DFT results

NbVS3 (P-3c1)
functional: r²SCAN+rVV10
largest atomic moment: 1.76 μB
magnetisation: 0.05 T
size of the spin polarisation at Fermi level: 67 %